crystal	symmetry	case	method	result
ordered PbSnSe0.5S1.5	Fmm2	-	DFT-LDA	D_calc 6.914 g/cc; mean nearest-neighbor separation 2.828 Å; lattice constant a 8.223 Å; unit cell dimension b 11.67 Å; cell length c 8.281 Å; S–neighbour distance averaged over the 6 closest atoms 2.912 Å
vanadium aluminium carbide MAX phase	-	Mo substituting for vanadium (Mo_V), substitution level 1/16	RPBE	average DOS within approximately ±0.4 eV of the Fermi level 0.550 states/eV per atom